Computed values

Ga-doped Σ5 (310)[001] symmetric tilt grain boundary of bcc Mo (A = 0.78 nm² per solute) was studied in r2SCAN (remark: only its sign was checked against measurements), where its change in Griffith work of interfacial separation per solute atom (Rice-Wang, negative if embrittling), solute at the energetically preferred site on either fracture surface equals -1.42 eV and its W_sep(segregated) − W_sep(clean), solute at the lowest-energy site on either fracture surface equals -0.29 J m⁻².
Ti at the Σ13 (510) symmetric tilt grain boundary about [001] in fcc Al (A = 1.22 nm² per solute) was studied in PBEsol (remark: only its sign in r2SCAN was checked against measurements; may depend on the cell's size), where its change in Griffith work of interfacial separation per solute atom (Rice-Wang, negative if embrittling), solute at the energetically preferred site on either fracture surface equals 0.31 eV.
Within r2SCAN, Ag solute at the CSL-matched Mo(110)‖Ti(0001) interface (interfacial solute density of one atom per 1.05 nm², 15:14 surface cells in coincidence at 0.4°, titanium layer strained by 1.4% and -0.6%) (remark: this method missed its lab check; an idealized interface, with no sites tried inside the Ti; the partner has distorted; a lower, rearranged form isn't counted; the host has moments that may be an artifact) is found to have a Rice-Wang change in work of separation per solute atom, solute on the Mo fracture surface (negative if embrittling) of -0.94 eV and a solute-induced change in work of separation, with the solute on the Mo side after fracture of -0.14 J m⁻².
Within r2SCAN, Ga-doped Σ9 (221)[11̄0] symmetric tilt grain boundary of fcc Cu (A = 0.77 nm² per solute) (remark: only its sign was checked against measurements) is found to have a change in Griffith work of interfacial separation per solute atom (Rice-Wang, negative if embrittling), solute at the energetically preferred site on either fracture surface of -0.37 eV and a W_sep(segregated) − W_sep(clean), solute at the lowest-energy site on either fracture surface of -0.08 J m⁻².
Within r2SCAN, Mo in place of Al at the Σ11 (113)[11̄0] symmetric tilt boundary of an L1_2 Al₃Sc bicrystal (A = 1.11 nm² per solute) (remark: not checked against measurements) is found to have a change in Griffith work of interfacial separation per solute atom (Rice-Wang, negative if embrittling), solute at the energetically preferred site on either fracture surface of 0.31 eV, a W_sep(segregated) − W_sep(clean), solute at the lowest-energy site on either fracture surface of 0.04 J m⁻² and an E_seg^FS (substitutional in bulk Al₃Sc → lowest-energy site on either fracture surface, negative = bound) of 0.17 eV.
Within RPBE, Co-for-Al substitution at the Σ9 (221)[11̄0] STGB of CsCl-type RuAl (A = 0.80 nm² per solute) (remark: not checked against measurements; the fracture surfaces are metastable) is found to have a change in Griffith work of interfacial separation per solute atom (Rice-Wang, negative if embrittling), solute at the energetically preferred site on either fracture surface of 0.15 eV.
Within PBEsol, a Mo_Si substitutional defect at the Σ5 (310)[001] symmetric tilt GB in CoSi₂ (fluorite) (A = 0.89 nm² per solute) (remark: not checked against measurements; the fracture surfaces are metastable) is found to have a Rice-Wang ΔW_sep per solute, no solute migration to a better surface site after cleavage (< 0 embrittling) of 0.65 eV.
Within r2SCAN, Rh-site Mo at the [11̄0] symmetric tilt Σ3 (111) grain boundary in CsCl-type RhAl (A = 0.61 nm² per solute) (remark: not checked against measurements; the fracture surfaces are metastable) is found to have a change in Griffith work of interfacial separation per solute atom (Rice-Wang, negative if embrittling), solute at the energetically preferred site on either fracture surface of 0.68 eV, a W_sep(segregated) − W_sep(clean), solute at the lowest-energy site on either fracture surface of 0.18 J m⁻² and an E_seg^FS (substitutional in bulk RhAl → lowest-energy site on either fracture surface, negative = bound) of 0.07 eV.
interstitial C at the coincident interface between NiSi₂(111) with Si termination and TiN(111) with N termination (Γ = 1/0.88 atoms/nm², 7:12 interface supercell, twisted by 10.9°, TiN lattice strained -2.8% and -2.8%) was studied in r2SCAN (remark: this method missed its lab check; an idealized interface, with no sites tried inside the TiN; the conductor would break within itself first; the fracture surfaces are metastable), where its free-surface minus interface segregation energy per solute atom (Rice-Wang, negative = embrittling), with the solute on the NiSi₂ fracture surface equals -0.31 eV and its solute-induced change in the work of separation per unit area, with the solute left on the NiSi₂ fracture surface equals -0.06 J m⁻².
interfacial Mn in the Ru(0001)/Ti(0001) coincidence cell (interfacial solute density of one atom per 1.01 nm², 16:13 surface cells in coincidence at 13.9°, titanium layer strained by 2.2% and 2.2%) was studied in RPBE (remark: the same calculation in r2SCAN missed its lab check; an idealized interface, with no sites tried inside the Ti; the conductor would break within itself first), where its Rice-Wang change in work of separation per solute atom, solute on the Ru fracture surface (negative if embrittling) equals -0.27 eV.
Within RPBE, Cl at the coincidence interface of Ru(0001) with bcc Ta(110) (one solute atom per 0.76 nm², matched at 6:5 surface cells, rotated by 19.5°, Ta strained by 0.2% and -1.8%) (remark: the same calculation in r2SCAN missed its lab check; an idealized interface, with no sites tried inside the Ta; the conductor would break within itself first) is found to have a Rice-Wang change in work of separation per solute atom, solute on the Ru fracture surface (negative if embrittling) of -4.64 eV.
Within r2SCAN, TaN (WC prototype), (112̄1) twin boundary, O interstitial (A = 0.66 nm² per solute) (remark: not checked against measurements; the host has moments that may be an artifact) is found to have a change in Griffith work of interfacial separation per solute atom (Rice-Wang, negative if embrittling), solute at the energetically preferred site on either fracture surface of -4.35 eV, a W_sep(segregated) − W_sep(clean), solute at the lowest-energy site on either fracture surface of -1.06 J m⁻² and a free-surface segregation energy ΔE_seg^FS in TaN, relative to the solute on an interstitial bulk site, for the most stable site on either fracture surface (negative = segregation favored) of -5.59 eV.
Co replacing Ti at the (101) twin boundary in C54-phase TiSi₂ (0.80 nm² of boundary area per solute atom, cell axes in order of increasing length a, b, c) was studied in r2SCAN (remark: not checked against measurements; the host has moments that may be an artifact), where its change in Griffith work of interfacial separation per solute atom (Rice-Wang, negative if embrittling), solute at the energetically preferred site on either fracture surface equals -1.52 eV, its W_sep(segregated) − W_sep(clean), solute at the lowest-energy site on either fracture surface equals -0.30 J m⁻² and its E_seg^FS (substitutional in bulk TiSi₂ → lowest-energy site on either fracture surface, negative = bound) equals -1.66 eV.
the Ru-for-Al substitution at the coincidence-type interphase boundary between (111)-oriented Al₃Sc and (0001)-oriented Ti (interfacial solute density of one atom per 0.87 nm², 1:4 surface cells in coincidence at 0°, titanium layer strained by -1.6% and -1.6%) was studied in PBEsol (remark: the same calculation in r2SCAN missed its lab check; an idealized interface, with no sites tried inside the Ti; the conductor would break within itself first), where its free-surface minus interface segregation energy per solute atom (Rice-Wang, negative = embrittling), with the solute on the Al₃Sc fracture surface equals 0.17 eV.
lanthanum at the coincidence-lattice interface between the (001) faces of Mo and TiN (Γ = 1/0.79 atoms/nm², 8:9 interface supercell, twisted by 45°, TiN lattice strained -0.7% and -0.7%) was studied in PBEsol (remark: the same calculation in r2SCAN missed its lab check; an idealized interface, with no sites tried inside the TiN), where its free-surface minus interface segregation energy per solute atom (Rice-Wang, negative = embrittling), with the solute on the TiN fracture surface equals 1.63 eV.
Within PBEsol, Pd solute at the CSL-matched Mo(110)‖Ru(0001) interface (interfacial solute density of one atom per 1.05 nm², 15:16 surface cells in coincidence at 24.7°, ruthenium layer strained by 3% and 0.9%) (remark: the same calculation in r2SCAN missed its lab check; an idealized interface, with no sites tried inside the Ru) is found to have a Rice-Wang change in work of separation per solute atom, solute on the Ru fracture surface (negative if embrittling) of 0.20 eV.
Within r2SCAN, Ti replacing Si at the coincidence-lattice interface between Ru(0001) and Si-terminated CoSi₂(111) (interfacial solute density of one atom per 0.86 nm², 7:13 surface cells in coincidence at 5.2°, ruthenium layer strained by 2% and 2%) (remark: this method missed its lab check; an idealized interface, with no sites tried inside the Ru; the conductor would break within itself first) is found to have a Rice-Wang change in work of separation per solute atom, solute on the Ru fracture surface (negative if embrittling) of 1.92 eV and a solute-induced change in work of separation, with the solute on the Ru side after fracture of 0.36 J m⁻².
Within r2SCAN, Ru replacing W at the (103)[010] STGB in C11b WSi₂ (A = 1.00 nm² per solute) (remark: not checked against measurements) is found to have a change in Griffith work of interfacial separation per solute atom (Rice-Wang, negative if embrittling), solute at the energetically preferred site on either fracture surface of -1.67 eV, a W_sep(segregated) − W_sep(clean), solute at the lowest-energy site on either fracture surface of -0.27 J m⁻² and an E_seg^FS (substitutional in bulk WSi₂ → lowest-energy site on either fracture surface, negative = bound) of -2.06 eV.
Within HSE06, Si substituting for Hf at the (101) twin boundary in monoclinic HfO₂ (q = 0, 1 solute atom per 0.82 nm²) (remark: not checked against measurements) is found to have a change in Griffith work of interfacial separation per solute atom (Rice-Wang, negative if embrittling), solute at the energetically preferred site on either fracture surface of -1.00 eV.
Sc at the Cu/TiN coincidence phase boundary with (111) planes facing each other and N-terminated TiN (Γ = 1/0.66 atoms/nm², 4:3 interface supercell, twisted by 30°, TiN lattice strained -2.4% and -2.4%) was studied in r2SCAN (remark: this method missed its lab check; an idealized interface, with no sites tried inside the TiN; the two sides sheared, so it depends on the coverage), where its free-surface minus interface segregation energy per solute atom (Rice-Wang, negative = embrittling), with the solute on the TiN fracture surface equals -2.07 eV and its solute-induced change in the work of separation per unit area, with the solute left on the TiN fracture surface equals -0.50 J m⁻².
Cu at the coincidence interface of Mo(110) with two sheets of graphene (one solute atom per 1.12 nm², matched at 16:22 surface cells, rotated by 6.2°, graphene strained by -0.1% and -2.6%) was studied in rev-vdW-DF2 (remark: the same calculation in r2SCAN missed its lab check; an idealized interface, with no sites tried inside the graphene), where its Rice-Wang strengthening potency per solute atom for solute remaining on graphene after fracture (negative for an embrittler) equals 3.07 eV.
Within r2SCAN, chlorine at the coincidence-lattice interface between the (001) faces of W and TiN (Γ = 1/0.80 atoms/nm², 8:9 interface supercell, twisted by 45°, TiN lattice strained -0.2% and -0.2%) (remark: this method missed its lab check; an idealized interface, with no sites tried inside the TiN; a lower, rearranged form isn't counted) is found to have a Rice-Wang change in work of separation per solute atom, solute on the W fracture surface (negative if embrittling) of -3.83 eV and a solute-induced change in work of separation, with the solute on the W side after fracture of -0.76 J m⁻².
Co solute at the CSL-matched Cu(111)‖Mo(110) interface (interfacial solute density of one atom per 1.11 nm², 10:8 surface cells in coincidence at 5.3°, molybdenum layer strained by 0.3% and -1.7%) was studied in PBEsol (remark: the same calculation in r2SCAN missed its lab check; an idealized interface, with no sites tried inside the Mo; the conductor would break within itself first), where its Rice-Wang change in work of separation per solute atom, solute on the Mo fracture surface (negative if embrittling) equals 0.39 eV.
Mn substituting for Co at the coincidence interface of Si-terminated CoSi2(111) with N-terminated wurtzite AlN(000-1) (Γ = 1/1.10 atoms/nm², 9:13 interface supercell, twisted by 13.9°, AlN lattice strained 0.7% and 0.7%) was studied in PBEsol (remark: the same calculation in r2SCAN missed its lab check; an idealized interface, with no sites tried inside the AlN; the conductor would break within itself first; includes a transfer of charge that parted faces wouldn't have), where its free-surface minus interface segregation energy per solute atom (Rice-Wang, negative = embrittling), with the solute on the AlN fracture surface equals -0.59 eV.